Formula & Space group & Functional & Remark & Result & experimental value \\
\hline
iron oxyfluoride & Pca2$_{1}$, #29 & r2SCAN+rVV10 & - & maximum on-site magnetic moment 3.66 μ_B; net magnetization 0.00 T; energy of the lowest non-ferromagnetic order relative to the ferromagnetic state -365 meV per magnetic atom & FeOF (tetragonal, P42/mnm): ordered moment 4.8 μB (for Fe, neutron diffraction) \\
MnS$_{3}$ & P2$_{1}$/m, #11 & GGA-PBE & - & maximum on-site magnetic moment 2.54 μ_B; net magnetization 0.00 T; abs((N_↑ − N_↓)/(N_↑ + N_↓)) at E$_{F}$ 0.0 %; energy of the lowest non-ferromagnetic order relative to the ferromagnetic state -5 meV per magnetic atom & - \\
Mn$_{2}$FeF$_{6}$ & P$\bar{1}$, #2 & r2SCAN+U & - & maximum on-site magnetic moment 4.24 μ_B; net magnetization 0.61 T; energy of the lowest non-ferromagnetic order relative to the ferromagnetic state -17 meV per magnetic atom & - \\
BaCo2P4 & I4/mmm & r²SCAN & - & maximum on-site magnetic moment 0.66 μ_B; net magnetization 0.00 T; abs((N_↑ − N_↓)/(N_↑ + N_↓)) at E$_{F}$ 0.0 %; energy of the lowest non-ferromagnetic order relative to the ferromagnetic state -4 meV per magnetic atom & - \\
CrNb$_{2}$S$_{4}$ & Cc, #9 & r2SCAN+rVV10 & the magnetic order is undecided & maximum on-site magnetic moment 3.24 μ_B; net magnetization 0.00 T; abs((N_↑ − N_↓)/(N_↑ + N_↓)) at E$_{F}$ 0.0 %; energy of the lowest non-ferromagnetic order relative to the ferromagnetic state 0.0 meV per magnetic atom & - \\
Gd$_{2}$Pt$_{17}$ & R$\bar{3}$m, #166 & GGA-PBE & - & maximum on-site magnetic moment 6.92 μ_B; net magnetization 0.00 T; abs((N_↑ − N_↓)/(N_↑ + N_↓)) at E$_{F}$ 0.0 %; energy of the lowest non-ferromagnetic order relative to the ferromagnetic state -1 meV per magnetic atom & - \\
V3Al & Pm-3n & GGA-PBE & - & maximum on-site magnetic moment 0.22 μ_B; net magnetization 0.20 T; abs((N_↑ − N_↓)/(N_↑ + N_↓)) at E$_{F}$ 17 %; energy of the lowest non-ferromagnetic order relative to the ferromagnetic state 1.7 meV per magnetic atom & - \\
Pb$_{2}$CuF$_{6}$ & I4/mmm, #139 & r²SCAN & - & maximum on-site magnetic moment 0.77 μ_B; net magnetization 0.10 T; abs((N_↑ − N_↓)/(N_↑ + N_↓)) at E$_{F}$ 100 %; energy of the lowest non-ferromagnetic order relative to the ferromagnetic state 0.0 meV per magnetic atom & - \\